First-principles data

Crystal & Case & Theory & Bond length from Si to the ligand's alcohol O [Å] & Bond length from Si to the ligand's carboxyl O [Å] & Bond length from Si to hydroxide [Å] & Bond length from Si to water [Å] \\
\hline
[Si(C$_2$H$_2$O$_3$)(OH)$_2$(H$_2$O)] dissolved in water & trigonal bipyramidal, singlet, ligand bound by 1 alcohol O and 1 carboxyl O; ligand, in any protonation state: glycolate & B3LYP-D4/C-PCM with no outer waters & 1.668 & 1.784 & 1.647 & 1.959 \\